* K2ZnPbO4 (P2/m, #10): DFT (r2SCAN) effective mass of electrons 0.37 m₀
* K2AlH5 (P4/mmm): PBEsol+D3(BJ) effective mass of electrons 0.47 m₀
* Ba2LiAgP2 (C2/m): TASK (remark: doubtful) effective mass of electrons 0.43 m₀
* InGaS2 (C2/c): DFT (PBEsol) effective mass of electrons 0.30 m₀
* BaAs2O4 (R-3m): r²SCAN+D4 effective mass of electrons 1.67 m₀
* MgAl2SeS3 (Cm, #8): DFT (LDA) effective mass of electrons 0.43 m₀
* Mg3P2 (P-3m1): DFT (r2SCAN) effective mass of electrons 0.34 m₀
* half-Heusler YNiBi, under an applied pressure of 4 GPa: WC (remark: doubtful: the gap is so narrow that the bands may be inverted) effective mass of electrons 0.69 m₀
* Ba3SrCa4Sn4 (Pm, #6): DFT (r2SCAN) effective mass of electrons 0.27 m₀
* CsRbMg2P2 (P4mm, #99): DFT (PBEsol) effective mass of electrons 0.41 m₀
* Sr2AlGeP (P21/m, #11): HLE17 effective mass of electrons 0.47 m₀
* Mg5STe4 (I-4, #82): r²SCAN+rVV10 effective mass of electrons 0.20 m₀
* K2CdThTe4 (P2/m): DFT (r2SCAN) effective mass of electrons 0.54 m₀
* InCdBiCl6 (P312, #149): DFT (r2SCAN) effective mass of electrons 1.05 m₀
* Mg2SiGeN4 (Pc, #7): r²SCAN+D3(BJ) effective mass of electrons 0.31 m₀
* RbLiCdTe2 (I-4m2, #119): optPBE-vdW effective mass of electrons 0.16 m₀
* BaGaTaO5 (C2/c): DFT (PBEsol) effective mass of electrons 0.63 m₀
* CaMgTl2Br3Cl3 (P1): DFT (r2SCAN) (remark: doubtful) effective mass of electrons 0.44 m₀
* BaAl2SnO6 (P-3m1): SG4 effective mass of electrons 0.39 m₀
* SnHfSi2O8 (P2/m): DFT (LDA) effective mass of electrons 0.59 m₀
* MgLuNO (P4/mmm, #123): DFT (r2SCAN) effective mass of electrons 0.24 m₀
* Mo2SnPbO8 (P21): GAM (remark: doubtful) effective mass of electrons 3.49 m₀
* La2TeSeS (P2/m): r²SCAN+D3(BJ) effective mass of electrons 0.61 m₀
* PbCdSe2 (P4/nmm, #129): DFT (r2SCAN) effective mass of electrons 0.30 m₀